Simulation summary

[vdW-DF-cx] RhSi (P21/c), -1.5% biaxial strain in the (100) plane, other dimensions held: theoretical electronic band gap = 0.0 eV